Computed values

According to DFT (LDA), L10 NiPd (No. 123) has a magnetic moment of 0.53 μB/atom. At the DFT-PBEsol level, LiMnAu2 (No. 225) (moments at tetrahedral angles) shows a magnetic moment of 0.00 μB/atom. At the DFT-PBEsol level, Fe3In4 (No. 12) (12 GPa) shows a magnetic moment of 0.00 μB/atom. According to DFT-r2SCAN, Ti3TaRu3Co (No. 99) has a magnetic moment of 0.22 μB/atom.